DD-PBE0 on HSE06 geometries run on monoclinic ZrO2 [P2_1/c, #14], chlorine-on-oxygen substitution next to a nitrogen-on-oxygen substitution, charge -1, spin 1/2, on the O site with 4 Zr at a mean 2.21 Å and the O site with 3 Zr at a mean 2.09 Å, about C1 symmetry, nucleus: O with 4 Zr at 2.10 to 2.31 Å, 2.1 Å from the atom with the most spin finished: Fermi contact hyperfine coupling a_iso of ¹⁷O = 1.56 MHz, axial component of the ¹⁷O hyperfine tensor, (A∥ − A_iso)/2 = -6.58 MHz, ¹⁷O quadrupolar coupling constant CQ = -0.42 MHz, spin-up minus spin-down electron count in the atom's Voronoi cell = 0.071 electrons
DD-PBE0 on HSE06 geometries run on alpha-Al2O3 [R-3c, #167], magnesium-on-aluminum substitution next to interstitial copper, charge -1, spin 1/2, about C3 symmetry, nucleus: O with 4 Al at 1.92 to 2.05 Å and 1 Cu at 2.18 Å, 3.9 Å from the atom with the most spin, mean of 3 alike (remark: this charge is never the stable one) finished: Fermi contact hyperfine coupling a_iso of ¹⁷O = -4.53 MHz, axial component of the ¹⁷O hyperfine tensor, (A∥ − A_iso)/2 = -0.79 MHz, ¹⁷O quadrupolar coupling constant CQ = 1.81 MHz, spin-up minus spin-down electron count in the atom's Voronoi cell = 0.003 electrons
DD-PBE0 on HSE06 geometries run on monoclinic HfO2 [P21/c], Sr on Hf's site next to Zr on Hf's site, charge -1, spin 1/2, about C1 symmetry, nucleus: O with 1 O at 2.09 Å and 4 Hf at 2.18 to 2.42 Å, 2.09 Å from the atom with the most spin finished: Fermi contact hyperfine coupling a_iso of ¹⁷O = -78.4 MHz, axial component of the ¹⁷O hyperfine tensor, (A∥ − A_iso)/2 = -65.8 MHz, ¹⁷O quadrupolar coupling constant CQ = -6.22 MHz, spin-up minus spin-down electron count in the atom's Voronoi cell = 0.402 electrons
r²SCAN on HSE06 geometries run on β-Ga2O3, osmium-on-gallium substitution, charge +1, spin 1, on the Ga site with 6 O at a mean 2.00 Å, about Cs symmetry, nucleus: O with 2 Ga at 1.88 Å and 1 Os at 1.96 Å, 1.96 Å from the atom with the most spin (remark: in a test radical the isotropic part was over 25% off the all-electron value) finished: Fermi contact hyperfine coupling a_iso of ¹⁷O = -10.2 MHz, axial component of the ¹⁷O hyperfine tensor, (A∥ − A_iso)/2 = -6.45 MHz
PBEsol on HSE06 geometries run on HfZrO4 [Pc], La on Hf's site next to W on Hf's site, polar orthorhombic phase, Hf and Zr in alternate (001) planes, charge -1, spin 1, about C1 symmetry, nucleus: O with 1 W at 2.07 Å, 1 Hf at 2.14 Å and 1 Zr at 2.15 Å, 2.07 Å from the atom with the most spin finished: Fermi contact hyperfine coupling a_iso of ¹⁷O = 2.39 MHz, axial component of the ¹⁷O hyperfine tensor, (A∥ − A_iso)/2 = 1.83 MHz, spin-up minus spin-down electron count in the atom's Voronoi cell = 0.070 electrons
PBEsol on HSE06 geometries run on zircon (ZrSiO4), fluorine-on-oxygen substitution next to a lanthanum-on-zirconium substitution, charge +1, spin 1/2, about C1 symmetry, nucleus: O with 1 Si at 1.65 Å and 1 Zr at 2.11 Å, with the most spin (remark: the defect's images may have set the spin's place) finished: Fermi contact hyperfine coupling a_iso of ¹⁷O = -32.8 MHz, axial component of the ¹⁷O hyperfine tensor, (A∥ − A_iso)/2 = -66.7 MHz, ¹⁷O quadrupolar coupling constant CQ = -6.11 MHz, spin-up minus spin-down electron count in the atom's Voronoi cell = 0.420 electrons
r²SCAN on HSE06 geometries run on A-La2O3, silicon-on-lanthanum substitution, charge 0, spin 1/2, about Cs symmetry, nucleus: O with 4 La at 2.33 to 2.44 Å, 2.44 Å from the atom with the most spin, mean of 2 alike (remark: this charge is never the stable one; probably depends on the cell's size; in a test radical the isotropic part was over 25% off the all-electron value) finished: Fermi contact hyperfine coupling a_iso of ¹⁷O = -4.56 MHz, axial component of the ¹⁷O hyperfine tensor, (A∥ − A_iso)/2 = -4.20 MHz
PBEsol on HSE06 geometries run on bixbyite In2O3 [Ia-3, #206], zinc-on-indium substitution next to interstitial fluorine, charge -1, spin 1/2, on the In site with 6 O at a mean 2.18 Å, about C1 symmetry, nucleus: O with 1 Zn at 2.01 Å and 2 In at 2.20 to 2.27 Å, with the most spin finished: Fermi contact hyperfine coupling a_iso of ¹⁷O = -33.0 MHz, axial component of the ¹⁷O hyperfine tensor, (A∥ − A_iso)/2 = -102 MHz, ¹⁷O quadrupolar coupling constant CQ = -9.71 MHz, spin-up minus spin-down electron count in the atom's Voronoi cell = 0.683 electrons